Computed values

Within r2SCAN+rVV10, Zn-Hf co-doped wurtzite AlN with 8.33% Zn and 8.33% Hf on the cation sites ((0001)-oriented film at +2% biaxial strain, single Al40Zn4Hf4N48 special quasirandom structure, lowest unconstrained polarization-switching path found for 48 formula units) is found to have a volume per cation site at the transition state of 22.25 Å3, a (c/a)_TS of 1.533 and a calculated bandgap energy (at the transition state) of 2.83 eV. Within r2SCAN+rVV10, Ca-Zr co-doped wurtzite GaN with 8.33% Ca and 8.33% Zr on the cation sites (+2% biaxially strained (0001) film, disorder represented by a single Ga40Ca4Zr4N48 SQS, concerted polarization flip through the flat-layered hexagonal structure) is found to have a volume per cation site at the transition state of 23.22 Å3, a (c/a)_TS of 1.451 and a calculated bandgap energy (at the transition state) of 1.74 eV. polar orthorhombic Hf0.5Zr0.5O2 (space group 29) with cation-site Ba at 3.12% and compensating O vacancies on 1.56% of the O sublattice ((001) film, -1% biaxial strain, Zr16Hf15BaO63 SQS cell, homogeneous polarization switching via the tetragonal phase) was studied in r2SCAN+rVV10, where its volume per cation site at the transition state equals 33.46 Å3 and its calculated bandgap energy (at the transition state) equals 4.32 eV. Al,H-codoped polar orthorhombic Hf0.5Zr0.5O2 (Pca2₁) with Al on 6.25% of cation sites and H on 3.12% of anion sites (zero stress, single Hf15Zr15Al2O62H2 SQS cell, homogeneous polarization switching with polar and spacer layers interchanged) was studied in r2SCAN+rVV10 (remark: the band's highest image may be no saddle), where its volume per cation site at the transition state equals 34.79 Å3 and its calculated bandgap energy (at the transition state) equals 4.79 eV. Within r2SCAN+rVV10, polar orthorhombic (Pca21) Hf0.75Zr0.25O2 with Ca on 6.25% of the cation sites and compensating vacancies on 3.12% of the O sites (stress-free, one quasi-random Hf23Zr7Ca2O62 cell, lowest unconstrained path found for polarization reversal in 32 formula units) is found to have a volume per cation site at the transition state of 33.32 Å3 and a calculated bandgap energy (at the transition state) of 4.11 eV. Y+Mo co-substituted ZrO2 with the tetragonal P42/nmc structure (cation-site fractions: 6.25% Y, 3.12% Mo) (σ = 0, single SQS configuration, Zr29Y2MoO64) was studied in r2SCAN+rVV10, where its volume per cation equals 33.83 Å3. Within r2SCAN+rVV10, polar orthorhombic (Pca21) Hf0.5Zr0.5O2 with Lu on 6.25% of the cation sites and compensating vacancies on 1.56% of the O sites (clamped to the polar phase's (111) plane at +2% biaxial strain, in its own lowest orientation, one quasi-random Hf15Zr15Lu2O63 cell) is found to have a volume per cation of 34.50 Å3 and a mean biaxial stress (tension positive) of 6.4 GPa. polar orthorhombic HfO2 (space group 29) with cation-site Gd at 6.25% and compensating O vacancies on 1.56% of the O sublattice ((001) film, -3% biaxial strain, Hf30Gd2O63 SQS cell, homogeneous polarization switching with polar and spacer layers interchanged) was studied in r2SCAN+rVV10 (remark: 4f levels left out), where its volume per cation site at the transition state equals 32.15 Å3 and its calculated bandgap energy (at the transition state) equals 4.13 eV. Within r2SCAN+rVV10, the antipolar Pbca phase of HfO2 with Y and V substituted on 6.25% and 6.25% of the cation sites, respectively (σ = 0, single SQS configuration, Hf28Y2V2O64) is found to have a volume per cation of 32.81 Å3. polar orthorhombic (Pca21) ZrO2 with In on 6.25% of the cation sites and compensating vacancies on 1.56% of the O sites ((001) film at 0% biaxial strain, one quasi-random Zr30In2O63 cell, uniform polarization reversal with oxygen crossing the cation planes, through Pbcm) was studied in r2SCAN+rVV10, where its volume per cation site at the transition state equals 33.44 Å3 and its calculated bandgap energy (at the transition state) equals 3.82 eV. Within r2SCAN+rVV10, polar orthorhombic (Pca21) Hf0.5Zr0.5O2 with Mg on 6.25% of the cation sites and Ta on 12.5% of the cation sites (stress-free, one quasi-random Hf13Zr13Ta4Mg2O64 cell, uniform polarization reversal with oxygen crossing the cation planes, through Pbcm) is found to have a volume per cation site at the transition state of 32.31 Å3 and a calculated bandgap energy (at the transition state) of 3.57 eV. Within r2SCAN+rVV10, Si-doped wurtzite Zn0.67Mg0.33O with Si on 2.08% of cation sites and charge-compensating vacancies on 2.08% of cation sites (cell relaxed to zero stress, single Zn30Mg16SiO48 SQS, all units switched together via the layered hexagonal phase) is found to have a volume per cation site at the transition state of 22.43 Å3, a (c/a)_TS of 1.329 and a calculated bandgap energy (at the transition state) of 1.73 eV. antipolar orthorhombic (Pbca) HfO2 with N on 3.12% of the anion sites and compensating vacancies on 1.56% of the O sites (clamped to the polar phase's (111) plane at 0% biaxial strain, in its own lowest orientation, Hf32O61N2 cell) was studied in r2SCAN+rVV10, where its volume per cation equals 33.10 Å3 and its mean biaxial stress (tension positive) equals 0.8 GPa. HfO2:(Ba,Ta) in the polar Pca2₁ phase, on 6.25% and 12.5% of cation sites respectively (σ = 0, single SQS configuration, Hf26Ta4Ba2O64) was studied in r2SCAN+rVV10, where its volume per cation equals 33.80 Å3 and its mean polar shift of the anions from ideal fluorite positions equals 0.298 Å. Within r2SCAN+rVV10, polar orthorhombic ZrO2 (space group 29) with cation-site Gd at 12.5% and compensating O vacancies on 3.12% of the O sublattice (in-plane lattice fixed to the polar phase's (111) plane at 0% biaxial strain, most stable orientation of this phase, one Zr28Gd4O62 special quasirandom structure) is found to have a volume per cation of 35.00 Å3 and a mean biaxial stress (tension positive) of 0.6 GPa. Within r2SCAN+rVV10, Be-Hf co-doped wurtzite GaN with 25% Be and 25% Hf on the cation sites (cell relaxed to zero stress, single Ga24Be12Hf12N48 SQS, all units switched together via the layered hexagonal phase) is found to have a volume per cation site at the transition state of 22.27 Å3, a (c/a)_TS of 1.411 and a calculated bandgap energy (at the transition state) of 1.45 eV. Within r2SCAN+rVV10, wurtzite Al0.67Sc0.33N alloyed with Zn at 4.17% of the metal sites and O at 4.17% of the non-metal sites (cell relaxed to zero stress, single Al30Sc16Zn2N46O2 SQS, all units switched together via the layered hexagonal phase) is found to have a volume per cation site at the transition state of 22.07 Å3, a (c/a)_TS of 1.288 and a calculated bandgap energy (at the transition state) of 2.01 eV. Within r2SCAN+rVV10, layered hexagonal (held flat) ZnO with S on 2.08% of the anion sites (stress-free, Zn48O47S cell) is found to have a volume per cation of 22.72 Å3 and a c/a of 1.309. Within r2SCAN+rVV10, wurtzite GaN doped with 4.17% Fe on the cation sites (no applied stress, one quasirandom Ga46Fe2N48 supercell, lowest-energy route found for polarity inversion of 48 f.u., path unconstrained) is found to have a volume per cation site at the transition state of 23.21 Å3, a (c/a)_TS of 1.643 and a calculated bandgap energy (at the transition state) of 1.85 eV. Within r2SCAN+rVV10, wurtzite AlN doped with 4.17% Nd on the cation sites (no applied stress, one quasirandom Al46Nd2N48 supercell, lowest-energy route found for polarity inversion of 48 f.u., path unconstrained) (remark: 4f levels left out) is found to have a volume per cation site at the transition state of 21.89 Å3, a (c/a)_TS of 1.629 and a calculated bandgap energy (at the transition state) of 4.02 eV. Within r2SCAN+rVV10, polar orthorhombic HfO2 (space group 29) with cation-site Tm at 12.5% and compensating O vacancies on 3.12% of the O sublattice (fully relaxed, one Hf28Tm4O62 SQS, uniform shift-across (SA) switching path through Pbcm, O passing through the cation planes) (remark: 4f levels left out) is found to have a volume per cation site at the transition state of 33.24 Å3 and a calculated bandgap energy (at the transition state) of 3.81 eV. ZrO2:(Sc,V) in the polar Pca2₁ phase, on 3.12% and 3.12% of cation sites respectively (no applied stress, one quasirandom Zr30ScVO64 supercell, lowest-energy route found for polarity inversion of 32 f.u., path unconstrained) was studied in r2SCAN+rVV10, where its volume per cation site at the transition state equals 33.94 Å3 and its calculated bandgap energy (at the transition state) equals 2.52 eV. Mg-Ge co-doped wurtzite AlN with 16.7% Mg and 16.7% Ge on the cation sites (no applied stress, one quasirandom Al32Mg8Ge8N48 supercell, lowest-energy route found for polarity inversion of 48 f.u., path unconstrained) was studied in r2SCAN+rVV10, where its volume per cation site at the transition state equals 22.00 Å3, its (c/a)_TS equals 1.620 and its calculated bandgap energy (at the transition state) equals 2.49 eV. Within r2SCAN+rVV10, polar orthorhombic HfO2 (space group 29) with cation-site Y at 6.25% and compensating O vacancies on 1.56% of the O sublattice ((111) film, -2% biaxial strain, Hf30Y2O63 SQS cell, homogeneous polarization switching with polar and spacer layers interchanged) is found to have a volume per cation site at the transition state of 33.00 Å3 and a calculated bandgap energy (at the transition state) of 4.18 eV. Within r2SCAN+rVV10, HfO2:(Mg,Mo) in the polar Pca2₁ phase, on 6.25% and 6.25% of cation sites respectively (σ = 0, single SQS configuration, Hf28Mg2Mo2O64) is found to have a volume per cation of 32.84 Å3 and a mean polar shift of the anions from ideal fluorite positions of 0.276 Å. Within r2SCAN+rVV10, wurtzite Al0.67Sc0.33N with Y on 16.7% of the cation sites ((0001) film at -3% biaxial strain, one quasi-random Al24Sc16Y8N48 cell, lowest unconstrained path found for polarization reversal in 48 formula units) is found to have a volume per cation site at the transition state of 24.95 Å3, a (c/a)_TS of 1.600 and a calculated bandgap energy (at the transition state) of 3.08 eV. Within r2SCAN+rVV10, antipolar orthorhombic (Pbca) HfO2 doped with 6.25 cat.% Lu, charge-compensated by oxygen vacancies on 1.56% of the O sites (in-plane lattice fixed to the polar phase's (001) plane at 0% biaxial strain, most stable orientation of this phase, one Hf30Lu2O63 special quasirandom structure) is found to have a volume per cation of 33.32 Å3 and a mean biaxial stress (tension positive) of 1.7 GPa. Within r2SCAN+rVV10, o-Hf0.5Zr0.5O2 (Pca2₁, polar) with 1.56% of O sites vacant and uncompensated (in-plane lattice fixed to the polar phase's (001) plane at 0% biaxial strain, most stable orientation of this phase, one Hf16Zr16O63 special quasirandom structure) is found to have a volume per cation of 33.43 Å3 and a mean biaxial stress (tension positive) of 0.0 GPa. polar Pca2₁ orthorhombic Hf0.5Zr0.5O2 ((011) film, 0% biaxial strain, Hf16Zr16O64 SQS cell, homogeneous polarization switching via the tetragonal phase) was studied in r2SCAN+rVV10, where its volume per cation site at the transition state equals 33.66 Å3 and its calculated bandgap energy (at the transition state) equals 4.91 eV. Li-Ti co-doped wurtzite GaN with 12.5% Li and 25% Ti on the cation sites (no applied stress, one quasirandom Ga30Ti12Li6N48 supercell, lowest-energy route found for polarity inversion of 48 f.u., path unconstrained) was studied in r2SCAN+rVV10, where its volume per cation site at the transition state equals 23.51 Å3, its (c/a)_TS equals 1.593 and its calculated bandgap energy (at the transition state) equals 1.67 eV. Within r2SCAN+rVV10, layered hexagonal (held flat) GaN with Zn on 16.7% of the cation sites and Zr on 16.7% of the cation sites (clamped to the wurtzite phase's (0001) plane at 0% biaxial strain, one quasi-random Ga32Zn8Zr8N48 cell) is found to have a volume per cation of 23.14 Å3, a c/a of 1.533 and a mean biaxial stress (tension positive) of -16.0 GPa. Within r2SCAN+rVV10, (Zn, Si) co-doped layered hexagonal AlN with 16.7% Zn and 16.7% Si on the cation sites, layers held flat (lattice-matched in plane to wurtzite (0001), biaxially strained by +3%, one SQS supercell (Al32Zn8Si8N48)) is found to have a volume per cation of 19.20 Å3, a c/a of 1.364 and a mean biaxial stress (tension positive) of -12.1 GPa.